First-principles data

Task: estimate the B3LYP-D4/C-PCM result for the aqueous cleavage of the Ti-O bond of Ti(OH)2F-OTi(OH)3 (a cluster model of TiO2) by HF with H3O⁺ (3 further explicit waters, etchant at 1 mol/L, its parts already together, a path on which the metal first binds the new group) (remark: this method missed its lab check; the metal has fewer neighbors than in many solids, so may react far more easily than its film; the metal may hold too few waters; ωB97M-V's barriers on metals are below measured ones; forms with a further bridge, which can be much lower, were left out).
Answer: free energy difference at 25 °C between the two points that fix the ωB97M-V barrier (upper minus lower) 42.6 kJ mol⁻¹

Task: estimate the transition-state theory on HSE06-D3(BJ)//r2SCAN+rVV10 with a ωB97M-V cluster correction result for the reaction O-H* + SnMe(NMe2)3 → O-Sn(NMe2)3* + CH4 (first ligand exchange) on α-cristobalite SiO2(101) slab with 4.9 single Si–OH groups per square nanometer of surface (cell area 1.63 nm²) (remark: r2SCAN+rVV10 missed its lab check on barriers; a barrierless path may exist).
Answer: log_10 k(100 °C) for barrier crossing by the adsorbed reactant (k in s⁻¹) -7.6, log_10 k(200 °C) for barrier crossing by the adsorbed reactant (k in s⁻¹) -3.3, log_10 k(300 °C) for barrier crossing by the adsorbed reactant (k in s⁻¹) -0.5 and log_10 k(400 °C) for barrier crossing by the adsorbed reactant (k in s⁻¹) 1.5